Computed values

gaseous TiCl4(NCMe)⁻ (doublet, in loosely held pieces, anion of: (acetonitrile)tetrachlorotitanium) was studied in ωB97X-D3(BJ), where its minimum internuclear distance r$_{min}$(Ti–Cl) equals 2.280 Å and its Ti–N interatomic distance equals 6.482 Å.
gaseous TiCl3(OMe)⁻ (doublet, anion of: trichloro(methoxo)titanium) was studied in ωB97X-D3(BJ), where its shortest centre–ligand Ti–Cl bond distance equals 2.308 Å, its maximum Ti–Cl distance (central atom to ligand) equals 2.323 Å, its Ti–O interatomic distance equals 1.825 Å, its minimum Cl-Ti-Cl angle equals 108 deg, its maximum bond angle θ(Cl-Ti-Cl) equals 111 deg and its smallest Cl–Ti–O valence angle equals 104 deg.